crystal & symmetry & method & dip position in the reflection spectrum [nm] & dip reflectivity R_dip [%] \\
\hline
RuNiCa2Ge2 & P-4m2 & r2SCAN & 470 & 39 \\
ScPdZn4 & F-43m & r2SCAN & 500 & 41 \\
AgTe3 & I4/mmm & r²SCAN+rVV10 & 570 & 73 \\
Ga3PdRh2Sc3 & P-62m & r2SCAN & 480 & 48 \\
AuPd4Ti4 & I4/mmm & r2SCAN & 670 & 53 \\
Ta2NbIr3 & Imma & r2SCAN & 550 & 51 \\
PdYSb2 & P4/nmm & r2SCAN & 530 & 41 \\
YCu2Zn4 & I4/mmm & r2SCAN & 520 & 51 \\
InCuRu2Sc4 & R-3m & r2SCAN & 670 & 40 \\
AuBa & Cmcm & r2SCAN & 480 & 24 \\
PdLaBN & P4/nmm & r2SCAN & 530 & 22 \\
BaIn2Sn2 & I4/mmm & r2SCAN & 650 & 58 \\
Sn2Ba6Ge & P-62m & r2SCAN & 560 & 43 \\
MnSc2GeC & P4/mmm & r2SCAN & 580 & 43 \\
RuMgSi2 & Cmcm & r2SCAN & 720 & 42 \\
SrPt3Bi3 & P63/m & r²SCAN+rVV10 & 440 & 40 \\